First-principles data

When wurtzite gallium arsenide (-0.75% biaxial strain in the (0001) plane) is calculated with PBEsol, the softest optical mode frequency at q = 0 (negative if unstable) is 52.71 cm-1.
We ran PBE on Cd1 Se1 Te1 Zn1 (R3m) and found that its softest optical mode frequency at q = 0 (negative if unstable) is 35.48 cm-1.
When In1 N3 Sc1 Y1 (Imm2) is calculated with PET-OMat-S (machine-learned potential), the softest optical mode frequency at q = 0 (negative if unstable) is 116.4 cm-1.
When TaSi$_{2}$ (tantalum disilicide) (Fddd) is calculated with PET-MAD-S 1.6 (machine-learned potential), the softest optical mode frequency at q = 0 (negative if unstable) is 114.2 cm-1.
When MgZn3O4 (Pmm2) (-1% biaxial strain in the (001) plane) is calculated with PET-OMat-S (machine-learned potential), the softest optical mode frequency at q = 0 (negative if unstable) is 92.71 cm-1.
When ordered PbSe$_{0.5}$Te$_{0.5}$ (R$\bar{3}$m) is calculated with LDA, the softest optical mode frequency at q = 0 (negative if unstable) is 30.03 cm-1.
We ran PET-OMat-S (machine-learned potential) on zinc-blende gallium phosphide (F$\bar{4}$3m) (-1% uniaxial strain along [110]) and found that its softest optical mode frequency at q = 0 (negative if unstable) is 346.1 cm-1.
We ran PBE on ordered Sn$_{0.2}$Si$_{0.8}$C (P3m1) and found that its softest optical mode frequency at q = 0 (negative if unstable) is 101.4 cm-1 and its average high-frequency dielectric constant is 7.626.